Crystal & Symmetry & System & Theory & Average Fermi velocity [×10⁵ m/s] \\
\hline
Li2AuSn2 & I41/amd & r2SCAN-relaxed structure & LAK & 8.74 \\